First-principles data

DFT (r2SCAN) gives PbGeTeO6 in P312 a highest principal lattice thermal conductivity (LTC) at 300 K from an r2SCAN phonon BTE calculation of 6.80 W m⁻¹ K⁻¹.
r2SCAN+U gives rhombohedral cuprous ferrite a fraction of the positive contribution to thermal expansion canceled by modes with negative Grüneisen parameters at 300 K (r2SCAN+U) of 5 %, an average linear thermal expansivity at T = 300 K from a full QHA calculation with r2SCAN+U of 6.0 ppm/K and an Eα² at 300 K (Young's modulus E, mean linear CTE α from r2SCAN+U) of 4.64 J/(m³ K²).
r2SCAN+rVV10 gives Ba3SbO in Pm-3m a calculated E_g of 0.00 eV.
DFT (r2SCAN) predicts that an Al4Au3Th2Si2(100) slab in Cmmm has a WF of 4.17 eV.